formula & space group & case & method & remark & result \\
\hline
Zr₂In & #12 & (100) surface, 11.5 Å film & DFT-r2SCAN & - & workfunction 4.46 eV \\
Ti₂Ta₂CoRu₃Al₈ & #42 & - & PET-OMat-S (machine-learned potential) & - & Hill shear modulus 62.78 GPa; modulus of elasticity (Hill average) 160.7 GPa; ω_max(Γ) of the simulation cell 344.4 cm⁻¹; TiTaCo₂Al₄–TiTaRu₂Al₄ mixing energy (P4mm endmembers as reference) 3.110 meV atom⁻¹; ν (Hill average) 0.280; longitudinal wave velocity of the polycrystalline aggregate 5.458 km/s \\
BaSr2Ca3 & P4/mmm & - & r²SCAN+SOC & - & computed E_g 0.00 eV \\
Ni3Te2Se4 & C2/m & (110) surface, 3.6 Å film & r²SCAN+rVV10 & - & workfunction 4.86 eV \\
TaW₃S₅Te₃ & #6 & neutral tantalum-on-tellurium antisite (site 2 of 3), 24-atom cell, from the pure elements & PET-OMat-S (machine-learned potential) & doubtful: it includes the strain energy of another functional's geometry & E_form 3.06 eV \\
Sr₄FePtO₈ & #65 & - & CHGNet 0.3.0 (machine-learned potential) & - & mean atomic volume 14.2 A^3/atom \\
TaW3Mo4 & Pmmm & - & OFR2 & - & average DOS within approximately ±0.4 eV of the Fermi level 0.470 states/eV per atom \\
Mn2ZnC & P63/mmc & (10-10) surface, 9.7 Å film & DFT-r2SCAN & - & magnetic moment per atom 1.43 μ_B/atom \\